Calculated properties

MoCl$_5$ on an otherwise clean Ru(0001) surface, molecular adsorbate, areal density 0.99 nm⁻² by vdW-DF2 → shortest bond length between an Mo atom of the adsorbate and an Ru atom of the surface 2.51 Å